1. Si3GeCl8 (Pm, no. 6): r2SCAN+D3(BJ) direction-averaged hole mass mh (harmonic mean) 0.660 m₀, highest Γ-point phonon frequency of the simulation cell 612.6 cm⁻¹, mixing energy relative to SiCl2 and GeCl2 in the Pnma structure 0.773 meV/atom
2. Rb4Sr4AsPBi2 (I4mm, no. 107): optB88-vdW (remark: doubtful) direction-averaged hole mass mh (harmonic mean) 0.815 m₀